Computed values

| Compound | Symmetry | System | Theory | Remark | Surface formation energy [J/m²] |
|---|---|---|---|---|---|
| Ti2Nb2C3 | C2/m | (001) surface, 5.3 Å film | PET-OMat-S (machine-learned potential) | - | 2.10 |
| lacunar spinel V4GaSe8 | F-43m | (001) surface, 10.0 Å film | DFT-PBEsol | - | 0.37 |
| (10-10)-oriented Co1 Ni1 P4 W2 surface | P-3m1 | 8.6-Å-thick slab | hybrid DFT (HSE06) | doubtful: it includes the strain energy of another functional's geometry | 2.20 |
| (100)-oriented Pt1 Te5 surface | P2/m | 20.4-Å-thick slab | hybrid DFT (HSE06) | doubtful: it includes the strain energy of another functional's geometry | 0.25 |
| (100)-oriented Au1 Pd3 surface | I4/mmm | 3.9-Å-thick slab | MACE-MPA-0 (machine-learned potential) | - | 1.33 |
| (100)-oriented Ge1 Te2 Y3 surface | Immm | 8.4-Å-thick slab | HISS | doubtful: it includes the strain energy of another functional's geometry | 1.11 |
| (110)-oriented Ta1 Zn8 surface | I4/mmm | 11.6-Å-thick slab | HISS | doubtful: it includes the strain energy of another functional's geometry | 0.94 |
| Fe3CoNi3 | R3m | (11-20) surface, 4.9 Å film | MEAM (force field) | - | 2.14 |